First-principles data

PBE predicts that the (001) surface of AgFeAs (space group P4/nmm) (18.0 Å film) (remark: doubtful) has a calculated energy band gap of 0.00 eV.
PBEsol gives the (11-20) surface of Zn3SSeTe (space group P3m1) (6.0 Å film) an E$_{vac}$ − E$_{CBM}$ of 3.75 eV.